Compound	Space group	Method	Formation energy [eV/atom]
Cd2Sn2Sb3P	C2, No. 5	r2SCAN+rVV10	-0.1